Calculations on gaseous CuCl2 (name: copper dichloride) with ωB97X-D3(BJ) yield a Cu-Cl distance (center to ligand) of 2.057 Å and a Cl-Cu-Cl angle of 180 degrees.
Calculations on the transition state of the gas-phase abstraction CuCl + CH3 → Cu + CH3Cl (reaction path with 2S+1 = 2) with ωB97X-D3(BJ) yield a Cu-Cl distance (breaking bond) of 2.19 Å, a Cu-Cl Mayer bond order (breaking bond) of 0.73, a C-Cl distance (forming bond) of 2.21 Å and a C-Cl Mayer bond order (forming bond) of 0.41.
With ωB97X-D3(BJ), we obtain for gaseous CuCl(PH3)⁻ (doublet, anion of: chloro(phosphine)copper) a Cu-Cl distance of 2.182 Å, a Cu-P distance of 2.232 Å and a Cl-Cu-P angle of 161 degrees.
Calculations on the gas-phase adduct of CuCl with SiH$_4$ preceding the silylation step that forms Cu(SiH$_3$) and HCl (singlet spin state) with ωB97X-D3(BJ) yield a Cu-Cl distance (bond that the reaction breaks) of 2.09 Å, a Cu-Cl Mayer bond order (bond that the reaction breaks) of 1.00, a H-Si distance (bond that the reaction breaks) of 1.57 Å, a H-Si Mayer bond order (bond that the reaction breaks) of 0.59, a Cu-Si distance (bond that the reaction forms) of 2.45 Å and a Cu-Si Mayer bond order (bond that the reaction forms) of 0.43.
Calculations on the reactant complex of the gas-phase protolysis CuCl + (CH3)3CNH2 → Cu((CH3)3CNH) + HCl (singlet spin state) with ωB97X-D3(BJ) yield a Cu-Cl distance (bond that the reaction breaks) of 2.09 Å, a Cu-Cl Mayer bond order (bond that the reaction breaks) of 0.96, a H-N distance (bond that the reaction breaks) of 1.02 Å, a H-N Mayer bond order (bond that the reaction breaks) of 0.96, a Cu-N distance (bond that the reaction forms) of 1.95 Å and a Cu-N Mayer bond order (bond that the reaction forms) of 0.51.
With ωB97X-D3(BJ), we obtain for the gas-phase ligand-exchange reaction CuCl + BH$_3$ → CuH + BH$_2$Cl a Cu-Cl distance (reacting bond in the first reactant) of 2.08 Å, a Cu-Cl Mayer bond order (reacting bond in the first reactant) of 0.94, a Hirshfeld charge on the Cu in the first reactant of 0.42 e, a B-H distance (reacting bond in the second reactant) of 1.20 Å, a B-H Mayer bond order (reacting bond in the second reactant) of 0.98 and a Hirshfeld charge on the B in the second reactant of 0.18 e.
Calculations on gaseous CuCl(N2)⁻ (doublet, anion of: chloro(dinitrogen)copper) with ωB97X-D3(BJ) yield a Cu-Cl distance of 2.150 Å, a Cu-N distance (center to ligand) of 1.894 Å and a Cl-Cu-N angle of 174 degrees.
With ωB97X-D3(BJ), we obtain for the gas-phase ligand exchange Cu(dmap)2 + SiH2Cl2 → Cu(dmap)Cl + SiH2ClOCH(CH2N(CH3)2)(CH3) (dmap: 1-dimethylamino-2-propoxide) a Cu-Cl distance (new bond in the first product) of 2.14 Å, a Cu-Cl Mayer bond order (new bond in the first product) of 0.95 and a Hirshfeld charge on the Cu in the first product of 0.57 e.
Calculations on the reactant complex of the gas-phase protolysis CuCl + HI → CuI + HCl (singlet) with ωB97X-D3(BJ) yield a Cu-Cl distance (bond that the reaction breaks) of 2.09 Å, a Cu-Cl Mayer bond order (bond that the reaction breaks) of 0.97, a H-I distance (bond that the reaction breaks) of 1.61 Å, a H-I Mayer bond order (bond that the reaction breaks) of 0.96, a Cu-I distance (bond that the reaction forms) of 2.46 Å and a Cu-I Mayer bond order (bond that the reaction forms) of 0.63.
Calculations on gaseous CuCl(NH2) (name: amidochlorocopper) with ωB97X-D3(BJ) yield a Cu-Cl distance of 2.084 Å, a Cu-N distance of 1.781 Å and a Cl-Cu-N angle of 180 degrees.
With ωB97X-D3(BJ), we obtain for the reactant complex of the gas-phase protolysis CuCl + HN(CH3)2 → Cu(N(CH3)2) + HCl (singlet) a Cu-Cl distance (bond that the reaction breaks) of 2.09 Å, a Cu-Cl Mayer bond order (bond that the reaction breaks) of 0.98, a H-N distance (bond that the reaction breaks) of 1.02 Å, a H-N Mayer bond order (bond that the reaction breaks) of 0.96, a Cu-N distance (bond that the reaction forms) of 1.96 Å and a Cu-N Mayer bond order (bond that the reaction forms) of 0.50.
With ωB97X-D3(BJ), we obtain for the reactant complex of the gas-phase abstraction CuCl + CH3 → Cu + CH3Cl (multiplicity = 2) a Cu-Cl distance (bond that the reaction breaks) of 2.11 Å, a Cu-Cl Mayer bond order (bond that the reaction breaks) of 0.98, a C-Cl distance (bond that the reaction forms) of 3.85 Å and a C-Cl Mayer bond order (bond that the reaction forms) of 0.05.
Calculations on the gas-phase ligand exchange Cu(Me-amd) + SiH2Cl2 → CuCl + SiH2ClN(C(CH3)(NCH3))(CH3) (Me-amd: N,N'-dimethylacetamidinate) with ωB97X-D3(BJ) yield a Cu-Cl distance (new bond in the first product) of 2.08 Å, a Cu-Cl Mayer bond order (new bond in the first product) of 0.94, a Hirshfeld charge on the Cu in the first product of 0.42 e, a Si-N distance (new bond in the second product) of 1.79 Å, a Si-N Mayer bond order (new bond in the second product) of 1.37 and a Hirshfeld charge on the Si in the second product of 0.33 e.
With ωB97X-D3(BJ), we obtain for the gas-phase ligand-exchange reaction CuCl + SiH$_2$Cl$_2$ → CuH + SiHCl$_3$ a Cu-Cl distance (reacting bond in the first reactant) of 2.08 Å, a Cu-Cl Mayer bond order (reacting bond in the first reactant) of 0.94, a Hirshfeld charge on the Cu in the first reactant of 0.42 e, a Si-H distance (reacting bond in the second reactant) of 1.47 Å, a Si-H Mayer bond order (reacting bond in the second reactant) of 0.94 and a Hirshfeld charge on the Si in the second reactant of 0.35 e.
Calculations on gaseous CuCl⁻ (doublet, anion of: copper monochloride) with ωB97X-D3(BJ) yield a Cu-Cl distance of 2.215 Å.